Computed values

We ran HSE06 + spin-orbit coupling on the AlP0.125As0.875–GaAs heterointerface grown on GaAs(001) and found that its conduction band offset ΔEc (positive if lower in AlP0.125As0.875) is -0.0305 eV, its valence band offset ΔEv (positive if lower in GaAs) is -0.639 eV, its calculated band gap Eg of AlP0.125As0.875 is 1.97 eV and its calculated band gap Eg of GaAs is 1.30 eV.
We ran r2SCAN+rVV10 with HSE06 band edges on a LaVO4(011) (P2_1/c)/CuInS2(101) (I-42d) junction and found that its valence band offset ΔEv (positive if lower in CuInS2) is -3.48 eV and its conduction band offset ΔEc (positive if lower in CuInS2) is 0.452 eV.
We ran r2SCAN+rVV10 with HSE06 band edges on the TaB2(0001) (P6/mmm)/CuBr(110) (F-43m) interface (remark: this method failed a lab check: a barrier's change between two metals on one substrate) and found that its n-type barrier height is 1.19 eV and its p-type barrier height is 1.00 eV.
We ran r2SCAN+rVV10 with HSE06 band edges on the Nb2O5(110)–Mo(110) interface and found that its n-type barrier height is 0.405 eV.
When Sb2Te3(0001) (R-3m) on a Nb2O5(100) (C2/c) substrate is calculated with r2SCAN+rVV10, the work of separation is 0.294 J m⁻², the closest atomic contact across the interface is 3.14 Å and the interface dipole potential step ΔV is -0.227 eV.
When AlF3(10-14) (R-3c) on a SiGe(110) (F-43m) substrate is calculated with r2SCAN+rVV10, the work of separation is 0.630 J m⁻², the closest atomic contact across the interface is 1.85 Å and the interface dipole potential step ΔV is 1.20 eV.
When the Zr(0001) (P6_3/mmc)/BP(111)B (F-43m) interface is calculated with r2SCAN+rVV10 with HSE06 band edges (remark: this method failed a lab check: a barrier's change between two metals on one substrate), the n-type barrier height is 0.559 eV and the p-type barrier height is 1.39 eV.
We ran r2SCAN+rVV10 with HSE06 band edges on a ZnF2(100) (P4_2/mnm)/CdZnTe2(100) (P-4m2) [zincblende (110)] junction, coincidence cell 3 and found that its valence band offset ΔEv (positive if lower in CdZnTe2) is -4.19 eV and its conduction band offset ΔEc (positive if lower in CdZnTe2) is 0.433 eV.
When SnSe(010) (Cmcm) on a NaNO3(11-20) (R-3c) substrate is calculated with r2SCAN+rVV10, the work of separation is 0.233 J m⁻², the closest atomic contact across the interface is 2.98 Å and the interface dipole potential step ΔV is 0.118 eV.
When Re(0001) (P6_3/mmc) on a Pr2O2Se(0001) (P-3m1) substrate is calculated with r2SCAN+rVV10 (remark: this method failed a lab check: work of separation), the work of separation is 1.38 J m⁻².
When In(101) (I4/mmm) on a CuAl(001) (C2/m) substrate is calculated with r2SCAN+rVV10, the work of separation is 2.09 J m⁻², the closest atomic contact across the interface is 2.58 Å and the contact potential difference (CPD) is -0.492 eV.
When a BaSb2O6(11-20) (P-31m)/InGaAs2(001) (P-4m2) [zincblende (100)] junction is calculated with r2SCAN+rVV10 with HSE06 band edges, the valence band offset ΔEv (positive if lower in InGaAs2) is -3.99 eV and the conduction band offset ΔEc (positive if lower in InGaAs2) is 0.316 eV.
We ran r2SCAN+rVV10 on Fm-3m TiC(100) on Cmc21 Rb2S3(110) (remark: this method failed a lab check: work of separation) and found that its work of separation is 0.506 J m⁻².
We ran r2SCAN+rVV10 on P63mc CdS(10-10) on P63mc CdSe(10-10) and found that its work of separation is 0.929 J m⁻², its closest atomic contact across the interface is 2.55 Å and its interface dipole potential step ΔV is -0.123 eV.
When Cd4OS3 in I-42m is calculated with r2SCAN meta-GGA, the shear modulus of elasticity is 17 GPa and the modulus of elasticity is 46 GPa.
When Cmcm Sr2Ta2O7(010) on I-42d CuInSe2(110) is calculated with r2SCAN+rVV10, the work of separation is 0.669 J m⁻², the closest atomic contact across the interface is 2.14 Å and the interface dipole potential step ΔV is -1.35 eV.